Computed values

iodine-doped 2H-WS2 (P63/mmc) at a doping concentration of 2.3×10²¹ cm⁻³ (6.25% of S sites) (ordered uncharged dopants in a bulk layered crystal, r2SCAN+rVV10-optimized lattice of the undoped material, spin-orbit effects ignored) was studied in LAK on r²SCAN+rVV10 geometries (remark: not checked against measurements), where its electron Fermi energy (EF − Ec) from the unperturbed host band structure at the same carrier concentration equals 0.268 eV and its g(EF) of the undoped host in the rigid-band model at equal electron concentration equals 1.6e+22 per eV per cm³.